Calculated properties

DFT (LDA) gives the (001) surface plane of TiMoAl4 [Imma] (12.1 Å thick film) a net spin moment of 0.00 μB per atom.
DFT (PBEsol) gives neutral Ti_{Zn} in HfTiZn2 [P4/mmm] (32-atom simulation cell) (remark: doubtful: the moment doesn't fit the electron count, so bands are partly filled on this k-mesh) a total magnetization of the cell of 1.389 μB and a maximum local spin moment of 0.778 μB.
optB88-vdW gives MoPt9In2 [P4/mmm] a N(E) within ~0.4 eV of EF of 0.635 states/eV per atom.
HISS gives a thin (100)-oriented layer of CaCo2Si2 (approx. thickness 10 Å, Zn instead of the outermost Co) a calculated Eg of 0.00 eV.